DFT (r2SCAN) gives Au substituting for Cd (site 1 of 2) in Mg5Cd3S8 in P-4 (1 in 6) a length of lattice vector a of 5.713 angstrom, a c-axis lattice parameter of 11.50 angstrom, an average distance from the dopant site to its 4 nearest neighbors of 2.500 angstrom and a ΔV$_{atom}$/V$_{atom}$ of -0.640 %.

DFT (r2SCAN) gives CsMnVCl$_{6}$ in P312 a ΔH$_{f}$ of -1.78 eV/atom.

DFT (r2SCAN) predicts that the (11$\bar{2}$0) facet of SrCa$_{2}$Zn$_{2}$Si$_{2}$ in R$\bar{3}$m (thickness t = 8.3 Å) has a density of states N(E) averaged over approximately E$_{F}$ ± 0.2 eV of 0.547 states/eV per atom.

DFT-PBEsol gives Zn replacing Al ($\mathrm{Zn_{Al}}$) (next to 2 Ir and 6 Rh) in IrRh$_{5}$Al$_{6}$ in C2/m (1 of 18 replaced) a density of states N(E) averaged over approximately E$_{F}$ ± 0.4 eV of 0.293 states/eV per atom.

hybrid DFT (HSE06) predicts that the (110) surface of RhSbO4 in I41md (11.6 Å film) has a VBM depth below vacuum of 7.52 eV.

rVV10 predicts that an atomically thin sheet of germanium monoxide in Imm2 (1 monolayer) has an electron affinity χ of 2.95 eV.

DFT (r2SCAN) predicts that NpAu2Si2 in I4/mmm has a magnetic moment of 0.80 μ_B/atom.

rVV10 predicts that a neutral missing S atom ($\mathrm{V_{S}}$) (site 1 of 7) in Nb$_{3}$MoS$_{7}$Se in R3m (36-atom host supercell) has a density of states N(E) averaged over approximately E$_{F}$ ± 0.4 eV of 0.648 states/eV per atom.

DFT (r2SCAN) gives a neutral missing O atom ($\mathrm{V_{O}}$) (next to 2 Sn) in Ba$_{3}$AlSn$_{2}$O$_{9}$ in P$\bar{3}$m1 (vs. pure elements, 30 atoms/cell) (remark: doubtful) a defect formation energy of 1.03 eV.

HSE12s predicts that the (10$\bar{1}$0) facet of Sc$_{3}$PtZn$_{3}$Si$_{2}$ in P$\bar{6}$2m (thickness t = 11.3 Å) has a theoretical energy gap of 0.00 eV.

DFT (r2SCAN) predicts that the (11-20) surface of Hf2ZrN2 in R3m (6.4 Å film) has a surface energy γ of 2.39 J/m2.

r²SCAN+D3(BJ) gives P replacing Se ($\mathrm{P_{Se}}$) (next to 3 Zr) in Hf$_{2}$ZrSe$_{2}$Te$_{4}$ in P3m1 (1 of 8 replaced) a length of lattice vector a of 3.892 angstrom, a c-axis lattice parameter of 19.75 angstrom, an average distance from the dopant site to its 3 nearest neighbors of 2.541 angstrom and a ΔV$_{atom}$/V$_{atom}$ of -0.845 %.

hybrid DFT (HSE06) predicts that the (010) facet of LiSnBr$_{3}$ in P2$_{1}$/m (thickness t = 4.3 Å) has a theoretical energy gap of 4.18 eV.

DFT-PBEsol predicts that ordered AgTe$_{0.5}$S$_{0.5}$ in Cmc2$_{1}$ has a density of states N(E) averaged over approximately E$_{F}$ ± 0.4 eV of 0.166 states/eV per atom.

HSE12 gives the (001) facet of strontium zirconate in C2/c (thickness t = 11.1 Å) an electron affinity χ of 1.30 eV.

r²SCAN+D3(BJ)-ATM predicts that Ag replacing Zn ($\mathrm{Ag_{Zn}}$) (site 2 of 2) in CaAu$_{6}$Zn$_{6}$ in C2/m (1 of 12 replaced) has a density of states N(E) averaged over approximately E$_{F}$ ± 0.4 eV of 0.282 states/eV per atom.

DFT (r2SCAN) predicts that the (11-20) surface of Hf2ZnC in R-3m (4.9 Å film) has a work function of 3.57 eV.

r²SCAN-L predicts that Rh$_{7}$Al$_{3}$ in C2/m (remark: doubtful: it includes the strain energy of another functional's geometry) has a ΔH$_{f}$ of -0.58 eV/atom.

DFT-PBEsol predicts that neutral In on the Y site ($\mathrm{In_{Y}}$) (site 2 of 2) in YIn$_{3}$ in C2/m (supercell size: 36 atoms, chemical potential limit: In-rich) has a defect formation energy of 0.51 eV.

BEEF-vdW gives Fe$_{2}$CoB$_{2}$ in P4/mbm (remark: doubtful: it includes the strain energy of another functional's geometry) a ΔH$_{f}$ of -0.24 eV/atom.

r²SCAN+D3(BJ) predicts that Nb$_{2}$RhS$_{6}$ in C2/m has a density of states N(E) averaged over approximately E$_{F}$ ± 0.2 eV of 0.240 states/eV per atom.

HSEsol gives neutral Al on the As site ($\mathrm{Al_{As}}$) (site 5 of 7) in InGa$_{4}$Al$_{2}$As$_{7}$ in R3m (42-atom host supercell) (remark: doubtful: the moment doesn't fit the electron count, so bands are partly filled on this k-mesh) a theoretical gap between the highest occupied and lowest unoccupied levels of 0.000 eV, a total spin magnetic moment of the cell of 1 μB and a largest atomic spin magnetic moment of 0.120 μB.

DFT (r2SCAN) predicts that neutral Ru on the Al site ($\mathrm{Ru_{Al}}$) (next to 4 Rh and 4 Ru) in Ru$_{2}$Rh$_{3}$CoAl$_{6}$ in I4/mmm (24-atom host supercell) has a density of states N(E) averaged over approximately E$_{F}$ ± 0.4 eV of 0.282 states/eV per atom, a spin polarization near the Fermi level of 1.74 % and a largest atomic spin magnetic moment of 1.438 μB.

vdW-DF3-opt2 predicts that Si replacing Ga ($\mathrm{Si_{Ga}}$) in Au$_{9}$Ga$_{2}$Bi in P6/mmm (1 of 6 replaced) has a density of states N(E) averaged over approximately E$_{F}$ ± 0.4 eV of 0.311 states/eV per atom.

hybrid DFT (HSE06) predicts that CsLiCdTe2 in I-4m2 has a stiffness matrix element C33 of 27.32 GPa, a stiffness matrix element C44 of 8.73 GPa, a Poisson's ratio from the Hill-averaged bulk and shear moduli of 0.251, a polycrystalline longitudinal elastic wave velocity v$_{l}$ of 2.587 km s⁻¹, a v$_{t}$ (polycrystal) of 1.493 km s⁻¹ and a θ$_{D}$ from elastic constants of 151.5 K.

PET-MAD-S 1.6 (machine-learned potential) predicts that Mo replacing Ta ($\mathrm{Mo_{Ta}}$) in TaNb$_{2}$W$_{5}$ in I4/mmm (1 of 4 replaced) has a ΔE$_{sub}$ of 0.22 eV.

r²SCAN+SOC predicts that a neutral missing N atom ($\mathrm{V_{N}}$) (site 3 of 6) in Hf$_{2}$TaNb$_{3}$N$_{6}$ in P3m1 (vs. pure elements, 48 atoms/cell) (remark: doubtful: it includes the strain energy of another functional's geometry) has a defect formation energy of 3.28 eV.

DFT-PBEsol gives Ge substituting for Ga in D03 Fe3Ga in Fm-3m (1 in 8) a density of states N(E) averaged over approximately E$_{F}$ ± 0.4 eV of 0.927 states/eV per atom, a spin polarization near the Fermi level of -29.27 %, a total spin magnetic moment of the cell of 47.2 μB and a largest atomic spin magnetic moment of 2.465 μB.

DFT (r2SCAN) gives MgRh$_{2}$Ga$_{4}$ in P4$_{2}$/mnm a density of states N(E) averaged over approximately E$_{F}$ ± 0.4 eV of 0.363 states/eV per atom.

DFT-PBEsol predicts that In$_{2}$AlAs$_{3}$ in P$\bar{3}$m1 has a stiffness matrix element C33 of 96.20 GPa, a stiffness matrix element C44 of 37.15 GPa, a Poisson's ratio from the Hill-averaged bulk and shear moduli of 0.354, a polycrystalline longitudinal elastic wave velocity v$_{l}$ of 4.143 km s⁻¹, a v$_{t}$ (polycrystal) of 1.969 km s⁻¹ and a θ$_{D}$ from elastic constants of 238.7 K.

HSEsol gives the (0001) facet of Ir$_{2}$Rh in P$\bar{3}$m1 (thickness t = 13.2 Å) a density of states N(E) averaged over approximately E$_{F}$ ± 0.2 eV of 0.872 states/eV per atom.

DFT (r2SCAN) gives a neutral missing N atom ($\mathrm{V_{N}}$) in SrLaRh$_{2}$N$_{2}$ in P$\bar{4}$m2 (24-atom host supercell) a mean outward NN displacement Δr around the defect of -0.285 angstrom and a maximum displacement of a host atom from its unrelaxed position of 0.330 angstrom.